## ordered GaSe₀.₅S₀.₅, Cl atom occupying a Se lattice site in a sheet, on 1 of 8 sublattice sites
DFT (PBE) results
height between the outermost atoms: 4.953 Å

## ordered W₀.₅Mo₀.₅Te₂ [#51], sheet, 1L
DFT-LDA results
ionization energy: 5.1 eV

## Sn₃Se₂S₄, Zr atom occupying a Sn lattice site (site 1 of 2) in a sheet, on 1 of 12 sublattice sites
DFT (PBE) results
electron affinity: 5.5 eV

## SnSi₂C₃ [#119], neutral C self-interstitial, supercell of 30 atoms
HSE06 hybrid DFT results
remark: doubtful: the moment doesn't fit the electron count, so bands are partly filled on this k-mesh
computed gap between filled and empty levels: 0.000 eV
net spin moment of the cell: 1.498 μB
largest spin moment on one atom: 0.263 μB

## ordered Sr₀.₇₅Ca₀.₂₅Si₂ [#155], neutral Si vacancy defect (site 1 of 2), supercell of 24 atoms
BLYP results
computed gap between filled and empty levels: 0.000 eV

## MgMnO₂ [#12], Cr atom occupying a Mn lattice site, on 1 of 8 sublattice sites
r2SCAN meta-GGA results
remark: doubtful: the run may have ended in a false, metastable or unconverged electronic or spin state
net spin moment of the cell: 3 μB

## In₂AlP₃ [#156], Te atom occupying a P lattice site (next to 4 In), on 1 of 12 sublattice sites
DFT (PBE) results
remark: doubtful
substitution energy: 1.0 eV

## Ga5Al3N3Sb4As [P3m1]
DFT-LDA results
volume: 20 Å³/atom